Crystal & Symmetry & Method & Rigidity modulus [GPa] & Modulus of elasticity in tension [GPa] \\
\hline
gamma-brass Ag₅Zn₈ & - & r²SCAN & 55 & 141 \\
MnCo₇ & Im3̄m, #229 & r²SCAN & 108 & 273 \\
YZrBi & I4/mmm, #139 & PBEsol & 38 & 99 \\
W₁₅MoB₁₆ & C2, #5 & r²SCAN & 208 & 523 \\
PtTe & R3̄m, #166 & r2SCAN+rVV10 & 29 & 76 \\
V₂MoRu & Fm3̄m, #225 & r2SCAN+rVV10 & 127 & 328 \\
Gd₂W₄O₁₅ & P2₁/c, #14 & r2SCAN+rVV10 & 29 & 72 \\
Ta₃Si & P4₂/n, #86 & PBEsol & 93 & 245 \\